monoclinic Na3ScCl6 (P2_1/c, monoclinic)
functional: the RPA on the volume (on PBEsol's orbitals)
equilibrium volume V0 within the random phase approximation (RPA): 23.21 Å³ per atom

Ti2Fe3Pt3 (Pmmm), (112) surface
functional: DFT-r2SCAN
WF: 4.76 eV

(10-10) hexagonal ErCo3Ga2 surface (P6/mmm, hexagonal)
functional: DFT-r2SCAN
surface energy γ: 1.72 J m⁻²

monoclinic BaMo2O6(SeO3) (P2_1, monoclinic)
functional: DFT-r2SCAN
mass density: 4.94 g/cc
decomposition energy (negative if stable): 11 meV per atom
cohesive energy per atom: 5.24 eV per atom